Calculations on ZrCu5Al7 in C2 with r²SCAN yield an electronic DOS in a window of about ±0.4 eV centered on the Fermi energy of 0.244 states/eV per atom. In the lab, Mn4N (Pm-3m) shows an ordered moment of 4 μB (for Mn, corner site). With GGA-PBEsol, we obtain for Mn4N in Pm-3m an electronic DOS in a window of about ±0.4 eV centered on the Fermi energy of 0.940 states/eV per atom, a near-EF spin polarization of 44.50 % and a largest single-site spin moment (m_max) of 3.065 Bohr magnetons. With TASK, we obtain for Sn substituting for Al in Co2FeAl in Fm-3m (1 in 8) (remark: doubtful) an electronic DOS in a window of about ±0.4 eV centered on the Fermi energy of 0.413 states/eV per atom and a near-EF spin polarization of -16.00 %. With r²SCAN, we obtain for Zr substituting for Sc in LaScNi4 in F-43m (1 in 4) an electronic DOS in a window of about ±0.4 eV centered on the Fermi energy of 0.687 states/eV per atom. With r²SCAN-L, we obtain for Nb3VB4 in Cm an electronic DOS in a window of about ±0.4 eV centered on the Fermi energy of 0.287 states/eV per atom. With r²SCAN, we obtain for a Cu substitutional on Mg in ordered BaMg1.5Zn0.5 in R-3m (1/12 substitution) an electronic DOS in a window of about ±0.4 eV centered on the Fermi energy of 0.842 states/eV per atom. With r²SCAN+rVV10, we obtain for Hf substituting for Ti in TiTaCo3Cu in R3m (1 in 4) an electronic DOS in a window of about ±0.4 eV centered on the Fermi energy of 1.198 states/eV per atom. With HSE, we obtain for a Ti substitutional on Mn (next to 4 Mn and 4 Sn) in Mn2CoSn in F-43m (1/16 substitution) (remark: doubtful: the run may have ended in a false, metastable or unconverged electronic or spin state) an electronic DOS in a window of about ±0.4 eV centered on the Fermi energy of 0.405 states/eV per atom, a near-EF spin polarization of -27.46 %, a total spin magnetic moment of the cell of 69.64 Bohr magnetons and a largest single-site spin moment (m_max) of 4.025 Bohr magnetons. With HISS, we obtain for a neutral vacancy on the Ru sublattice in RuNi2Cu in P-6m2 (supercell of 36 atoms) an electronic DOS in a window of about ±0.4 eV centered on the Fermi energy of 0.580 states/eV per atom. With r²SCAN, we obtain for neutral interstitial H in Ta5MoN6 in P31m (supercell of 36 atoms) an electronic DOS in a window of about ±0.4 eV centered on the Fermi energy of 0.334 states/eV per atom. Calculations on a Fe substitutional on Pd in A15 V3Pd (1/8 substitution) with GGA-PBEsol yield an electronic DOS in a window of about ±0.4 eV centered on the Fermi energy of 1.262 states/eV per atom. Calculations on NiAs-type TiS with DFT-LDA yield an electronic DOS in a window of about ±0.4 eV centered on the Fermi energy of 0.554 states/eV per atom. Calculations on a Ti substitutional on vanadium in NbVW2 in F-43m (1/8 substitution) with GGA-PBEsol yield an electronic DOS in a window of about ±0.4 eV centered on the Fermi energy of 0.872 states/eV per atom. With HSE, we obtain for YNb2Pd9 in I4/mmm an electronic DOS in a window of about ±0.4 eV centered on the Fermi energy of 0.286 states/eV per atom. With r²SCAN+D3(BJ)-ATM, we obtain for Ga substituting for Zn in Mg5Ag2Zn in Pbam (1 in 4) an electronic DOS in a window of about ±0.4 eV centered on the Fermi energy of 0.273 states/eV per atom. Calculations on ordered CuS0.5Te0.5 in P4mm with r²SCAN yield an electronic DOS in a window of about ±0.4 eV centered on the Fermi energy of 0.586 states/eV per atom. With TM, we obtain for a neutral Pt vacancy (site 3 of 4) in YSc2Pt9 in P4/mmm (24-atom cell) an electronic DOS in a window of about ±0.4 eV centered on the Fermi energy of 0.655 states/eV per atom. With OFR2, we obtain for an Ir substitutional on Co in CaF2-type CoSi2 (1/8 substitution) an electronic DOS in a window of about ±0.4 eV centered on the Fermi energy of 0.354 states/eV per atom. With r²SCAN, we obtain for Rh5Ni2 in I4/mmm an electronic DOS in a window of about ±0.4 eV centered on the Fermi energy of 1.284 states/eV per atom, a near-EF spin polarization of -16.51 % and a largest single-site spin moment (m_max) of 0.919 Bohr magnetons. With rVV10, we obtain for an Ir substitutional on Ru in Ca6RuO8 in Fm-3m (1/4 substitution) an electronic DOS in a window of about ±0.4 eV centered on the Fermi energy of 0.294 states/eV per atom, a near-EF spin polarization of -64.16 %, a total spin magnetic moment of the cell of 7.167 Bohr magnetons and a largest single-site spin moment (m_max) of 1.636 Bohr magnetons. With GGA-PBEsol, we obtain for Zr2V3Mn in R-3m an electronic DOS in a window of about ±0.4 eV centered on the Fermi energy of 1.135 states/eV per atom. With r²SCAN+D3(BJ), we obtain for Sc2S in P4/nmm an electronic DOS in a window of about ±0.4 eV centered on the Fermi energy of 0.684 states/eV per atom. Calculations on neutral interstitial N in ScHf4In5 in P4/mmm (supercell of 40 atoms) with SG4 yield an electronic DOS in a window of about ±0.4 eV centered on the Fermi energy of 0.715 states/eV per atom. Calculations on an Y substitutional on Ru in B2 RuAl in Pm-3m (1/16 substitution) with OFR2 yield an electronic DOS in a window of about ±0.4 eV centered on the Fermi energy of 0.753 states/eV per atom. With GGA-PBEsol, we obtain for a Hg substitutional on In in In6GaN7 in R-3 (1/12 substitution) an electronic DOS in a window of about ±0.4 eV centered on the Fermi energy of 0.202 states/eV per atom. Calculations on a Li substitutional on Zn (site 3 of 3) in Sc4AuZn3 in P4/mmm (1/12 substitution) with GGA-PBEsol yield an electronic DOS in a window of about ±0.4 eV centered on the Fermi energy of 0.825 states/eV per atom. Calculations on Pb substituting for Al in NiAs-type AlAs in P63/mmc (1 in 18) with SCAN+rVV10 yield an electronic DOS in a window of about ±0.4 eV centered on the Fermi energy of 0.204 states/eV per atom. With GGA-PBEsol, we obtain for a neutral Cu-on-In antisite (12-fold site) in YCuIn5 in P4/mmm (28-atom cell) an electronic DOS in a window of about ±0.4 eV centered on the Fermi energy of 0.442 states/eV per atom. Calculations on AlB2-type ZrB2 with TM yield an electronic DOS in a window of about ±0.4 eV centered on the Fermi energy of 0.104 states/eV per atom. Calculations on a neutral vacancy on the Sn sublattice in Pd5SnSi in P4/mmm (supercell of 28 atoms) with r²SCAN+rVV10 yield an electronic DOS in a window of about ±0.4 eV centered on the Fermi energy of 0.356 states/eV per atom. With r²SCAN, we obtain for an Ir substitutional on Pd in kotulskite (PdTe) (1/16 substitution) an electronic DOS in a window of about ±0.4 eV centered on the Fermi energy of 0.503 states/eV per atom. Calculations on a neutral Zn interstitial in SrAu10Zn2 in P-1 (26-atom cell) with DFT-LDA yield an electronic DOS in a window of about ±0.4 eV centered on the Fermi energy of 0.283 states/eV per atom.